Within PET-OMat-S (machine-learned potential), MgPd5 in Cmmm, no. 65 (at 1.5 GPa) is found to have a V/N of 15.3 Å3/atom.

Within r2SCAN+D3(BJ), PtNiTe4 in C2/m is found to have a lowest Γ-point phonon frequency excluding acoustic modes (imaginary reported as negative) of 57.40 cm^-1.